{"compound": "Si4O5N2 on Si(001)", "system": "Si dangling bond (backed by three Si, a model of the Pb1 centre) near the interface, 1.0 Å into the Si from interface 2, total charge 0, reaction: Si-F → bare Si + F in a nearby bond", "method": "HSE06 + transition-state theory with a kT/h prefactor", "remark": "one path at one site in one model; the bonds that change differ from those named; may include a change elsewhere in the stack; not checked against measurements", "log10 of the forward rate in s⁻¹ at 125 °C": -17.8, "log10 of the forward rate in s⁻¹ at 400 °C": -5.0}
{"compound": "Si dangling bond with two Ge back bonds and one O back bond near the interface between a HfO₂/SiO₂ stack and Si₀.₇₅Ge₀.₂₅(001) strained to the Si lattice constant", "system": "0.4 Å into the Si0.75Ge0.25 from interface 4, the lower (001) face of Si0.75Ge0.25 against SiO2, total charge 0, reaction: Si-F → bare Si + F in a nearby bond", "method": "RPBE + transition-state theory with a kT/h prefactor", "remark": "one path at one site in one model; the bonds that change differ from those named; not checked against measurements", "log10 of the forward rate in s⁻¹ at 125 °C": -16.8, "log10 of the forward rate in s⁻¹ at 400 °C": -4.4, "log10 of the reverse rate per second at 125 °C": 8.0, "log10 of the reverse rate per second at 400 °C": 10.2}